First-principles data

| compound | symmetry | case | functional | remark | E_surf [J/m2] |
|---|---|---|---|---|---|
| Cu6ZnSi (copper zinc silicide) | P-6m2, hexagonal | (0001) surface | r²SCAN | - | 1.3 |
| intermetallic HfZn(100) slab | Pm-3m, cubic | - | r²SCAN | - | 2.1 |
| K2Pb2Se3 | C2/c | (31-1) surface | r²SCAN+rVV10 | perhaps lowered by a distortion | 0.3 |
| Ta6AlSb | Pm-3 | (312) surface | GGA-PBEsol | - | 2.3 |
| ScRuSi (scandium ruthenium silicide) | P-62m, hexagonal | (10-10) surface | r²SCAN | - | 2.3 |
| As1 Be1 P1 Si1(010) slab | I212121, orthorhombic | - | r²SCAN | - | 1.2 |
| intermetallic Ca2Cd3Sn6(010) slab | Cmcm, orthorhombic | - | r²SCAN | - | 0.5 |
| YWC2 (yttrium tungsten carbide) | Pnma, orthorhombic | (102) surface | r²SCAN | - | 1.9 |
| K1 O4 Sc1 Si1(10-10) slab | P31c, trigonal | - | r²SCAN | may be polar | 1.5 |
| CaAl2As2 (calcium aluminum arsenide) | R-3m, rhombohedral | (10-17) surface | r²SCAN+rVV10 | - | 0.9 |
| Rh2CoSn | I4/mmm | (100) surface | r²SCAN | - | 1.6 |
| MgBe2Se3 (magnesium beryllium selenide) | Cc, monoclinic | (33-1) surface | r²SCAN+rVV10 | - | 0.6 |